Computed values

DFT (r2SCAN) predicts that Mn2CoPtN in P4/mmm has a reflectivity (450 nm) of 52 %, a reflectivity (550 nm) of 52 %, a reflectivity (633 nm) of 53 % and a reflectivity (650 nm) of 54 %.